1. the reaction cyclo[CH(SiI)CHCHCHCH]* → cyclo[CH(Si)CHCHCHCH]* + I* on Si/Ti-terminated C54-TiSi2(131) (axes a < b < c): optB88-vdW//rev-vdW-DF2 (remark: the same calculation in rev-vdW-DF2 missed its lab check) activation energy (E_a) relative to the adsorbed reactant state 0.31 eV
2. 4H-SiC in P63mc, S on Si's site, 4H polytype, charge +2, C3v symmetry, local vibrational mode: the 3rd highest of 3, mostly of atoms other than the defect's S, in a phonon gap: RPBE at r2SCAN's lattice (remark: its lab check passed, but had no case like this) harmonic frequency ω 678 cm^-1